Computed values

We ran DFT (r2SCAN) on the (100) surface of CaRe2O8 (P213) (remark: perhaps lowered by a distortion) and found that its specific surface energy is 0.26 J/m^2.
We ran DFT (r2SCAN) on cubic Sr3Hg3Sb4 (I-43d) and found that its E_form is -0.71 eV/atom.